Computed values

Si0.5Ge0.5(100)-(2×1), with one H on each dimer atom versus amorphous Si3N4 with 4.3 NH2 and 4.3 NH per nm², initial uptake of MoF6 with no inhibitor, p_precursor = 10 Pa | transition-state theory on HSE06-D3(BJ)//r2SCAN+rVV10 (no better than guessing on published processes) (remark: r2SCAN+rVV10 missed its lab check on sticking probabilities; first steps on ideal surfaces, not a film's selectivity; one patch of a glass that a learned potential made; the slab has a lower form; this approach missed its lab check on selectivity; uptake on H-terminated SiGe may be too high) | log10(rate on H-terminated SiGe / rate on Si3N4) at 250 °C: -3.7 | log10(rate on H-terminated SiGe / rate on Si3N4) at 400 °C: -2.3 | log10(rate on H-terminated SiGe / rate on Si3N4) at 550 °C: -1.3